Simulation summary

Crystal  Symmetry  Case  Method  Result
Li2 O2 Pb1  P2₁2₁2₁, orthorhombic  -  PBEsol  volume 13 Å³/atom
Mg3Cu3As4  P-43m  +1% biaxial strain in the (001) plane  PBE  density of states within about 0.2 eV of the Fermi level 0.508 states/eV per atom; energy relative to the unstrained cell 0.870 meV/atom; mean in-plane stress, positive in tension 0.730 GPa
As3 Ga6 P1 Sb2  Cm, monoclinic  -  LDA  volume 20 Å³/atom
Ge1 Mg2 O6 Sn1  R3, rhombohedral  -  r2SCAN  mean electron effective mass 0.34 m_e